Computed values

* Cd-doped wurtzite ZnS with Cd on 33.3% of cation sites, stress-free, one quasi-random Zn32Cd16S48 cell, single domain: PBEsol (remark: not checked against measurements) piezoelectric coefficient e33 0.27 C/m2, piezoelectric coefficient e31 -0.19 C/m2, piezoelectric coefficient e15 -0.13 C/m2, effective piezoelectric stress coefficient e31,f of a clamped film -0.29 C/m2
* isolated V atom on a suspended pristine 1T-SnS2 monolayer: RPBE on r²SCAN+rVV10 geometries (remark: the same calculation in r2SCAN+rVV10 missed its lab check; may not be converged; a lower state that displaces an atom of the sheet isn't counted) binding energy at the most stable site, relative to the free atom (positive = bound) 4.33 eV
* near-interfacial V_Ge center in a GeO2-on-Ge(001) stack, 5.1 Å into the Ge from interface 1, at a site bonded to 4 Ge: HSE06 (remark: one site in one model) net magnetic moment (spin only) in charge state 0 0.00 μ_B, smallest Ge-Ge interatomic distance across the vacant site (charge state 0) 2.99 Å
* Ta transport along the Σ9 (114)[1-10] symmetric tilt GB in bcc Mo: r²SCAN (remark: this method missed its lab check) vacancy-mediated migration barrier of substitutional Ta on Mo sites along [1-10], as an Ta–vacancy pair 2.12 eV, vacancy-mediated migration barrier of substitutional Ta on Mo sites along [22-1], as an Ta–vacancy pair 2.18 eV, Ta interstitial/interstitialcy migration energy, [22-1] direction 2.08 eV